First-principles data

LaTcN2 (space group P4/mmm, no. 123) was studied in DFT (PBE), where its enthalpy of formation equals -0.88 eV/atom.
YP12I3 (space group P-1, no. 2) was studied in r2SCAN+rVV10, where its enthalpy of formation equals -0.37 eV/atom.